DFT results

Compound & System & Theory & Remark & Reaction energy of the conversion [eV] \\
\hline
bare anatase TiO2 (101) slab & reaction Ti* + 2 In(CH3)3(g) → [2 In in Ti's place, with 2 CH3 adsorbed]* + Ti(CH3)4(g) at a top Ti atom (originally bonded to 5 O), simulation cell with a 1.55 nm² cross-section parallel to the surface & RPBE//r2SCAN+rVV10 & not checked against measurements; a state may be metastable & 3.49 \\